We ran DFT (r2SCAN) on tapiolite iron(II) tantalate (no spin) (remark: doubtful) and found that its relative energy vs. the run started from ferromagnetic order is 1255 meV per Fe atom.